According to r2SCAN+rVV10, Ca$_2$P$_2$Se$_6$ [P2$_1$/c] has a ΔH$_f$ of -1.06 eV per atom.